r2SCAN meta-GGA gives tetragonal Mg<sub>2</sub>Ni<sub>2</sub>Sr (No. 139) an unscreened free-carrier plasma energy ħω_p of 4.40 eV, a minimum unscreened plasma energy over polarizations of 3.83 eV, a lowest plasmon energy ħω_pl of 9.34 eV, a LSPR quality factor −ε′/ε″ (λ = 633 nm) of 0.35, an absorptance averaged over the solar spectrum in the opaque limit of 35 % and a visible light transmission (VLT) through a 10 nm film of 23 %.